Calculated properties

Crystal & Space group & Functional & Remark & Result \\
\hline
Lu$_{2}$SiI$_{2}$ & R$\bar{3}$m, rhombohedral & rev-vdW-DF2 & - & volume 30.2 Å³ per atom \\
BaMg$_{2}$IrH$_{8}$ & R$\bar{3}$m, rhombohedral & r²SCAN+rVV10 & - & formation enthalpy -0.43 eV atom⁻¹ \\
CrB-type HfAl & Cmcm, orthorhombic & r²SCAN & - & bulk resistivity at room temperature 24.9 μΩ-cm \\
Li4PdH4 & R-3m & r²SCAN & - & theoretical density 2.51 g/cc; formation energy with respect to competing phases 51 meV atom⁻¹; atomization energy per atom 2.61 eV atom⁻¹ \\
Pd$_{3}$Be & I$\bar{4}$2m, tetragonal & r²SCAN & - & theoretical density 10.41 g/cc; formation energy with respect to competing phases 16 meV atom⁻¹; atomization energy per atom 4.39 eV atom⁻¹; DOS at the Fermi level 0.34 per eV per atom \\
Na$_{3}$PdC$_{2}$ & P$\bar{3}$1m, trigonal & r²SCAN & - & theoretical density 2.52 g/cc; formation energy with respect to competing phases 60 meV atom⁻¹; atomization energy per atom 3.74 eV atom⁻¹; DOS at the Fermi level 0.09 per eV per atom \\
Ca2TiO4 & Pbca & r²SCAN & - & volume 12.4 Å³ per atom \\
NaBiF4 & #166 & PBE & - & volume 15.8 Å³ per atom \\
CsAgMoS$_{4}$ & I$\bar{4}$, tetragonal & r²SCAN+rVV10 & - & pressure derivative of the average refractive index (dn/dP) 91.74 10⁻³ per GPa; max. stress optical coefficient (SOC) 140.55 per TPa; maximum acousto-optic figure of merit M$_{2}$ for longitudinal waves 449.4 10⁻¹⁵ s³/kg; highest value of the Brillouin figure n⁷p²/(ρv) 3265.9 10⁻⁹ m² s/kg \\
SrHgCl4 & I-42m & HSE06 & - & calculated energy band gap 3.71 eV \\
rock-salt LaTe & Fm-3m & PBEsol & - & phonon-limited temperature coefficient of resistivity α (300 K) 0.34 % per K \\
ZrSiH & Cmcm & r²SCAN & - & theoretical density 5.38 g/cc; formation energy with respect to competing phases 111 meV atom⁻¹; atomization energy per atom 4.77 eV atom⁻¹; DOS at the Fermi level 0.37 per eV per atom \\
TlCdAsTe$_{3}$ & R3m, rhombohedral & HSE06 with spin-orbit coupling & - & HSE06+SOC band gap indirectness (E$_{dir}$ − E$_{g}$) 0.26 eV; valley splitting at the valence band maximum (HSE06) 0.000 meV \\
ZrTiGe & I4/mmm, tetragonal & r²SCAN & - & magnetic moment per atom 0.00 μ_B/atom \\
Sc$_{2}$PS & R$\bar{3}$m, rhombohedral & r²SCAN+rVV10 & - & volume 18.1 Å³ per atom \\
LiYRh4 & F-43m & r²SCAN & the magnetic order is undecided & magnetic moment per atom 0.08 μ_B/atom \\